Computed values

We ran PBEsol on HSE06 geometries on a Pd(Zr) center in monoclinic zirconium(IV) oxide (charge +1, spin 1/2, about C1 symmetry, nucleus: O with 1 Pd at 2.00 Å and 2 Zr at 2.36 to 2.39 Å, with the most spin) (remark: a lower, rearranged state exists) and found that its Fermi contact hyperfine coupling a_iso of ¹⁷O is -24.1 MHz, its anisotropic ¹⁷O hyperfine coupling constant b (A∥ = a + 2b) is -83.6 MHz, its ¹⁷O nuclear quadrupole coupling e²Qq/h is -5.77 MHz and its spin-up minus spin-down electron count in the atom's Voronoi cell is 0.581 electrons. When a Zr(Hf)-Si(Hf) pair in monoclinic hafnium(IV) oxide (charge +1, spin 1/2, about C1 symmetry, nucleus: O with 3 Hf at 2.07 to 2.18 Å and 1 O at 2.18 Å, with the most spin) is calculated with hybrid DFT (HSE06), the Fermi contact hyperfine coupling a_iso of ¹⁷O is -73.8 MHz, the anisotropic ¹⁷O hyperfine coupling constant b (A∥ = a + 2b) is -81.3 MHz, the ¹⁷O nuclear quadrupole coupling e²Qq/h is -7.32 MHz, the η is 0.04, the spin-up minus spin-down electron count in the atom's Voronoi cell is 0.498 electrons and the s-projected spin magnetization within the atom's PAW sphere is 0.012 electrons. We ran PBEsol on HSE06 geometries on a Hg(Al) center in corundum (aluminum(III) oxide) (charge +2, spin 1/2, about C1 symmetry, nucleus: O with 3 Al at 1.92 to 2.10 Å and 1 Hg at 2.05 Å, 2.69 Å from the atom with the most spin) and found that its Fermi contact hyperfine coupling a_iso of ¹⁷O is -7.78 MHz, its anisotropic ¹⁷O hyperfine coupling constant b (A∥ = a + 2b) is -7.84 MHz, its ¹⁷O nuclear quadrupole coupling e²Qq/h is -7.95 MHz and its spin-up minus spin-down electron count in the atom's Voronoi cell is 0.043 electrons.